First-principles data

Calculations on copper oxysulfate [No. 58] with r2SCAN shifted to the HSE06 gap yield a n (E ∥ a, λ = 589 nm) of 2.21, an index of refraction along b at a wavelength of 589 nm of 1.79 and a RI at 589 nm (along c) of 1.92. In experiments on Cu2O(SO4) (dolerophanite), the refractive index is 1.82 (at 589 nm, single value listed).
Calculations on clinopyroxene manganese metagermanate with r2SCAN+U yield a C11 of 192 GPa, a C12 of 85.3 GPa, a C13 of 80.6 GPa, a C22 of 157 GPa, a C23 of 93.8 GPa and a C33 of 227 GPa.
With r2SCAN, we obtain for Na4Al3Si3O12I [P-43n] a density of states effective mass for electrons of 0.46 m₀, an effective DOS N_c (T = 300 K) of 7.8e+18 cm⁻³, a ΔE to next CB of 1.64 eV, a valence band DOS mass of 43 m₀, an effective density of states at the valence band edge at 300 K of 7e+21 cm⁻³ and a splitting of the top two valence bands of 0.00 eV.
With r2SCAN+U, we obtain for Cr₅O₁₀P₂ [No. 2] a hole effective mass at 2° from [11̄1] of 16 m₀ and a m* of holes at 25° from the normal to (100) of 39 m₀.